Simulation summary

With HSE, we obtain for F on O's site next to N on O's site in monoclinic HfO2 [P21/c] an association energy (positive if bound) for Fermi energy at mid-gap of 0.37 eV, an association energy (positive if bound) for Fermi energy at the conduction band edge of 0.20 eV and an association energy (positive if bound) for neutral pair from neutral constituents of 4.31 eV.
Calculations on a C–H defect pair (C(Al)–Hᵢ) in alpha-Al₂O₃ with r²SCAN (remark: C_Al–H_i(-2) has rearranged away from the named sites) yield an association energy (positive if bound) for C(Al)⁻ + Hᵢ⁻ -> (C(Al)–Hᵢ)²⁻ of 3.77 eV.
With HSE, we obtain for a C–F defect pair (C(O)–F(O)) in alpha-quartz SiO₂ (remark: C_O–F_O(0) has rearranged away from the named sites) an association energy (positive if bound) for Fermi energy at mid-gap of 3.01 eV.
Calculations on a Mg–Si defect pair (Mg(Zr)–Si(Zr)) in m-ZrO₂ with HSE (remark: the host may rearrange around Mg_Zr–Si_Zr(+1); a lower state of Mg_Zr–Si_Zr(+1) may be missing) yield an association energy (positive if bound) for Mg(Zr)⁰ + Si(Zr)⁺ -> (Mg(Zr)–Si(Zr))⁺ of 1.02 eV.